Simulation summary

* amorphous multicomponent oxide with In, Ga and Zn cations in a mole ratio of 2:1:2, O atom (bonded to 2 In and 1 Zn at 1.99 to 2.14 Å), quenched structure 4, no defects: HSE06 on r2SCAN geometries (remark: such values missed their lab check; a learned potential made the glass; the sign means little, as η is near 1) quadrupole coupling C_Q of ¹⁷O -5.72 MHz
* reduced-density amorphous InGaZnO4 (ρ = 4.75 g cm⁻³), O atom (neighbours Ga at 1.96 Å (which has 4 O), Ga at 1.97 Å (4 O), Zn at 2.07 Å (3 O), Zn at 2.07 Å (4 O); 1.94 Å from the defect) at an O vacancy holding one H (charge +1; as H on metal; the missing O was bonded to 1 In, 1 Ga and 1 Zn; nearest metals Zn at 1.8 Å, Ga at 2.2 Å, In at 2.2 Å, Ga at 3.2 Å and Zn at 3.7 Å): r²SCAN (remark: such values missed their lab check; a learned potential made the glass) quadrupole coupling C_Q of ¹⁷O -1.93 MHz, field-gradient asymmetry η 0.54
* amorphous multicomponent oxide with In, Ga and Zn cations in a mole ratio of 1:3:6, O atom (bonded to 1 In and 3 Zn at 1.93 to 2.20 Å), quenched structure 2, no defects: HSE06 on r2SCAN geometries (remark: such values missed their lab check; a learned potential made the glass) quadrupole coupling C_Q of ¹⁷O -2.16 MHz
* amorphous multicomponent oxide with In, Ga and Zn cations in a mole ratio of 5:1:6, O atom (neighbours Zn at 2.00 Å (which has 4 O), In at 2.08 Å (5 O), Zn at 2.10 Å (4 O), In at 2.13 Å (6 O); 3.52 Å from the defect) at interstitial H (charge -1; as H on metal; nearest metals Zn at 1.7 Å, In at 2.0 Å, In at 2.6 Å, Zn at 3.0 Å and Ga at 3.1 Å): LAK on r2SCAN geometries (remark: such values missed their lab check; a learned potential made the glass; usually not the lowest form at this charge) quadrupole coupling C_Q of ¹⁷O 3.08 MHz, field-gradient asymmetry η 0.46
* amorphous multicomponent oxide with In, Ga and Zn cations in a mole ratio of 1:2:1, O atom (bonded to 1 In, 2 Ga and 1 Zn; 2.83 Å from the defect) at an O vacancy holding two H (charge +2; as one H on metal and a hydroxyl; the missing O was bonded to 1 In, 2 Ga and 1 Zn; nearest metals Ga at 1.7 Å, Ga at 2.2 Å, In at 2.4 Å, Zn at 2.5 Å and Zn at 3.6 Å): HSE06 on r2SCAN geometries (remark: such values missed their lab check; a learned potential made the glass) quadrupole coupling C_Q of ¹⁷O 1.97 MHz
* amorphous In2O3, O atom (bonded to 4 In; 3.35 Å from the defect) at interstitial H (charge +1; as a hydroxyl; nearest metals In at 2.6 Å, In at 2.6 Å, In at 2.6 Å, In at 3.1 Å and In at 3.5 Å): LAK on r2SCAN geometries (remark: such values missed their lab check; a learned potential made the glass) quadrupole coupling C_Q of ¹⁷O 2.00 MHz
* amorphous oxide of In and Ga in the atomic ratio 1:2, O atom (bonded to 1 In and 2 Ga at 1.85 to 2.23 Å), quenched structure 2, no defects: r²SCAN (remark: such values missed their lab check; a learned potential made the glass) quadrupole coupling C_Q of ¹⁷O 6.43 MHz, field-gradient asymmetry η 0.43
* amorphous multicomponent oxide with In, Ga and Zn cations in a mole ratio of 4:2:3, O atom (bonded to 1 In, 1 Ga and 1 Zn at 1.84 to 2.10 Å), quenched structure 4, no defects: HSE06 on r2SCAN geometries (remark: such values missed their lab check; a learned potential made the glass) quadrupole coupling C_Q of ¹⁷O 4.70 MHz
* amorphous oxide of In and Zn in the atomic ratio 1:5, O atom (bonded to 3 In and 1 Zn; 2.66 Å from the defect) at an O vacancy holding two H (charge 0; as two H on metals; the missing O was bonded to 1 In and 3 Zn; nearest metals Zn at 2.0 Å, Zn at 2.1 Å, In at 2.4 Å, Zn at 2.6 Å and Zn at 2.6 Å): HSE06 on r2SCAN geometries (remark: such values missed their lab check; a learned potential made the glass) quadrupole coupling C_Q of ¹⁷O 3.05 MHz
* amorphous multicomponent oxide with In, Ga and Zn cations in a mole ratio of 3:1:2, O atom (bonded to 1 In, 1 Ga and 1 Zn; 3.81 Å from the defect) at interstitial H (charge -1; as H on metal; nearest metals Zn at 1.7 Å, In at 2.0 Å, Ga at 2.9 Å, Zn at 2.9 Å and Zn at 3.2 Å): LAK on r2SCAN geometries (remark: such values missed their lab check; a learned potential made the glass; usually not the lowest form at this charge) quadrupole coupling C_Q of ¹⁷O 4.19 MHz
* amorphous oxide of In and Zn in the atomic ratio 1:1, O atom (bonded to 1 In and 3 Zn; 3.18 Å from the defect) at an O vacancy (charge +2; the missing O was bonded to 1 In and 3 Zn; nearest metals Zn at 1.9 Å, In at 2.1 Å, Zn at 2.2 Å, Zn at 3.1 Å and Zn at 3.2 Å): LAK on r2SCAN geometries (remark: such values missed their lab check; a learned potential made the glass) quadrupole coupling C_Q of ¹⁷O -1.16 MHz
* amorphous multicomponent oxide with In, Ga and Zn cations in a mole ratio of 3:1:1, O atom (bonded to 4 In; 2.93 Å from the defect) at an O vacancy holding one H (charge -1; as H on metal; the missing O was bonded to 3 In and 1 Ga; nearest metals Ga at 1.7 Å, In at 2.4 Å, In at 2.6 Å, In at 2.9 Å and In at 3.4 Å): LAK on r2SCAN geometries (remark: such values missed their lab check; a learned potential made the glass; it may ionize in a larger cell; metals trap two of the electrons, and in HSE06 such forms are almost never as stable as charge +1; includes a lasting rearrangement of the glass) quadrupole coupling C_Q of ¹⁷O 2.72 MHz
* amorphous In-Ga-Zn oxide (In:Ga:Zn = 4:1:1), O atom (bonded to 3 In; 3.93 Å from the defect) at interstitial H (charge +1; as a hydroxyl; nearest metals In at 2.7 Å, In at 2.7 Å, In at 2.8 Å, In at 3.0 Å and In at 3.1 Å): LAK on r2SCAN geometries (remark: such values missed their lab check; a learned potential made the glass; the structure isn't a minimum in HSE06; includes a lasting rearrangement of the glass) quadrupole coupling C_Q of ¹⁷O 5.19 MHz
* amorphous multicomponent oxide with In, Ga and Zn cations in a mole ratio of 1:1:4, O atom (bonded to 1 In, 1 Ga and 1 Zn; to 1 In, 1 Ga and 2 Zn without the defect; 1.99 Å from the defect) at interstitial H (charge -1; as a hydroxyl; nearest metals Zn at 2.5 Å, In at 2.5 Å, Zn at 2.6 Å, Zn at 2.6 Å and In at 2.7 Å): r²SCAN (remark: such values missed their lab check; a learned potential made the glass; it may ionize in a larger cell; metals trap two of the electrons, and in HSE06 such forms are almost never as stable as charge +1; includes a lasting rearrangement of the glass) quadrupole coupling C_Q of ¹⁷O 4.24 MHz, field-gradient asymmetry η 0.13
* amorphous In-Ga-Zn oxide (In:Ga:Zn = 2:1:3), O atom (bonded to 3 In and 1 Ga; 3.98 Å from the defect) at an O vacancy (charge 0; the missing O was bonded to 2 In and 1 Zn; nearest metals Zn at 1.7 Å, In at 1.9 Å, In at 2.1 Å, In at 3.3 Å and Zn at 3.5 Å): LAK on r2SCAN geometries (remark: such values missed their lab check; a learned potential made the glass; it may ionize in a larger cell) quadrupole coupling C_Q of ¹⁷O 1.91 MHz
* amorphous In-Ga-Zn oxide (In:Ga:Zn = 1:1:2), O atom (bonded to 1 Ga and 3 Zn; to 1 Ga and 2 Zn without the defect; 2.58 Å from the defect) at an O vacancy (charge +2; the missing O was bonded to 1 In, 1 Ga and 2 Zn; nearest metals Zn at 1.8 Å, In at 2.3 Å, Zn at 2.5 Å, Zn at 3.0 Å and Ga at 3.1 Å): r²SCAN (remark: such values missed their lab check; a learned potential made the glass; includes a lasting rearrangement of the glass; the sign means little, as η is near 1) quadrupole coupling C_Q of ¹⁷O -1.14 MHz, field-gradient asymmetry η 0.99
* amorphous oxide of In and Ga in the atomic ratio 1:1, O atom (bonded to 2 In and 1 Ga; 3.11 Å from the defect) at interstitial H (charge -1; as a hydroxyl; nearest metals In at 2.7 Å, In at 2.7 Å, Ga at 2.9 Å, In at 3.0 Å and In at 3.0 Å): HSE06 on r2SCAN geometries (remark: such values missed their lab check; a learned potential made the glass; metals trap two of the electrons, and in HSE06 such forms are almost never as stable as charge +1) quadrupole coupling C_Q of ¹⁷O 5.38 MHz
* amorphous In-Ga-Zn oxide (In:Ga:Zn = 2:2:1), O atom (bonded to 3 In; to 2 In and 1 Zn without the defect; 3.79 Å from the defect) at interstitial H (charge -1; as a hydroxyl; nearest metals Ga at 2.4 Å, Zn at 2.4 Å, Ga at 2.6 Å, In at 2.8 Å and Zn at 2.9 Å): LAK on r2SCAN geometries (remark: such values missed their lab check; a learned potential made the glass; it may ionize in a larger cell; metals trap two of the electrons, and in HSE06 such forms are almost never as stable as charge +1) quadrupole coupling C_Q of ¹⁷O 4.34 MHz
* amorphous In-Ga-Zn oxide (In:Ga:Zn = 2:1:1), O atom (bonded to 4 In; 2.63 Å from the defect) at an O vacancy holding one H (charge +1; as H on metal; the missing O was bonded to 3 In and 1 Zn; nearest metals In at 1.9 Å, In at 2.2 Å, In at 2.3 Å, Ga at 3.5 Å and Zn at 3.5 Å): r²SCAN (remark: such values missed their lab check; a learned potential made the glass; includes a lasting rearrangement of the glass) quadrupole coupling C_Q of ¹⁷O 3.95 MHz, field-gradient asymmetry η 0.70
* amorphous In-Ga-Zn oxide (In:Ga:Zn = 3:2:1), O atom (neighbours Ga at 1.82 Å (which has 4 O), In at 2.04 Å (4 O), In at 2.18 Å (5 O); 2.54 Å from the defect) at an O vacancy holding one H (charge +1; as H on metal; the missing O was bonded to 3 In and 1 Ga; nearest metals In at 1.9 Å, In at 2.2 Å, In at 2.6 Å, Ga at 2.7 Å and In at 3.8 Å): HSE06 on r2SCAN geometries (remark: such values missed their lab check; a learned potential made the glass) quadrupole coupling C_Q of ¹⁷O 6.04 MHz, field-gradient asymmetry η 0.46
* amorphous oxide of Ga and Zn in the atomic ratio 1:2, O atom (bonded to 1 Ga and 3 Zn at 1.87 to 2.05 Å), quenched structure 1, no defects: HSE06 on r2SCAN geometries (remark: such values missed their lab check; a learned potential made the glass) quadrupole coupling C_Q of ¹⁷O -3.18 MHz
* amorphous oxide of In and Ga in the atomic ratio 2:1, O atom (bonded to 3 In and 1 Ga at 2.00 to 2.27 Å), quenched structure 2, no defects: r²SCAN (remark: such values missed their lab check; a learned potential made the glass) quadrupole coupling C_Q of ¹⁷O -1.92 MHz, field-gradient asymmetry η 0.54
* amorphous multicomponent oxide with In, Ga and Zn cations in a mole ratio of 1:3:2, O atom (neighbours Ga at 1.89 Å (which has 3 O), Zn at 2.02 Å (4 O), Zn at 2.04 Å (4 O), In at 2.26 Å (6 O); 2.75 Å from the defect) at interstitial H (charge -1; as H on metal; nearest metals Ga at 1.6 Å, Ga at 2.5 Å, Zn at 2.8 Å, Zn at 2.9 Å and Zn at 3.4 Å): r²SCAN (remark: such values missed their lab check; a learned potential made the glass; usually not the lowest form at this charge; includes a lasting rearrangement of the glass; the sign means little, as η is near 1) quadrupole coupling C_Q of ¹⁷O 2.76 MHz, field-gradient asymmetry η 0.87
* amorphous Ga2O3, O atom (bonded to 3 Ga; 2.19 Å from the defect) at interstitial H (charge -1; as H on metal; nearest metals Ga at 1.6 Å, Ga at 1.7 Å, Ga at 2.5 Å, Ga at 2.6 Å and Ga at 3.2 Å): HSE06 on r2SCAN geometries (remark: such values missed their lab check; a learned potential made the glass; usually not the lowest form at this charge) quadrupole coupling C_Q of ¹⁷O 4.68 MHz